DFT results

Bi3Sr5 (space group P6_3/mcm) by r²SCAN => shear modulus 20 GPa, Young's modulus 49 GPa
filled skutterudite Fe4NdP12 by r2SCAN+rVV10 => shear modulus 131 GPa, Young's modulus 313 GPa
Ta18PdGe11 (space group C2) by r²SCAN => shear modulus 98 GPa, Young's modulus 255 GPa
Li3Ga7 (space group R-3m) by r²SCAN => shear modulus 11 GPa, Young's modulus 31 GPa
IrMn2 (space group Cmcm) by r²SCAN => shear modulus 102 GPa, Young's modulus 251 GPa
Ni2ThSi2 (space group I4/mmm) by r²SCAN => shear modulus 82 GPa, Young's modulus 210 GPa
cubic sodium sulfide by r2SCAN+rVV10 => shear modulus 20 GPa, Young's modulus 49 GPa
V8MgCa7O16 (space group C2/m) by r²SCAN => shear modulus 98 GPa, Young's modulus 243 GPa
SnZnAg6 (space group Pmm2) by r²SCAN => shear modulus 19 GPa, Young's modulus 53 GPa
anti-ThCr2Si2-type BiEr2O2 (space group I4/mmm) by r²SCAN => shear modulus 39 GPa, Young's modulus 100 GPa
Hf4BN3 (space group R-3m) by r²SCAN => shear modulus 163 GPa, Young's modulus 401 GPa
CaSn3 (space group Pm-3m) by r2SCAN+rVV10 => shear modulus 28 GPa, Young's modulus 71 GPa
AlGaMgS4 (space group I-4) by r²SCAN => shear modulus 24 GPa, Young's modulus 61 GPa
Pb4Hg (space group R-3m) by r2SCAN+rVV10 => shear modulus 6 GPa, Young's modulus 17 GPa
SrTeO4 (space group P21/c) by r2SCAN+rVV10 => shear modulus 31.8 GPa, Young's modulus 79.8 GPa
Sc6Co16Si7 (space group Fm-3m) by r²SCAN => shear modulus 96 GPa, Young's modulus 241 GPa
Pu2Si3 (space group Cmcm) by r²SCAN => shear modulus 60 GPa, Young's modulus 146 GPa
ZnHg2Te2S (space group Cmc2_1) by r2SCAN+rVV10 => shear modulus 17 GPa, Young's modulus 47 GPa
Al3RuSc2 (space group P6_3/mmc) by GGA-PBEsol => shear modulus 71 GPa, Young's modulus 179 GPa
K3Mg2Cl7 (space group I4/mmm) by r2SCAN+rVV10 => shear modulus 15 GPa, Young's modulus 39 GPa
Fe4YGe2 (space group Pnnm) by r²SCAN => shear modulus 66 GPa, Young's modulus 166 GPa
InPd2Sm2 (space group P4/mbm) by r²SCAN => shear modulus 32 GPa, Young's modulus 86 GPa
Cs2Sr2C3O9 (space group I2_13) by r2SCAN+rVV10 => shear modulus 21 GPa, Young's modulus 54 GPa
WRh7Se36Cl24 (space group P1) by r2SCAN+rVV10 => shear modulus 9 GPa, Young's modulus 23 GPa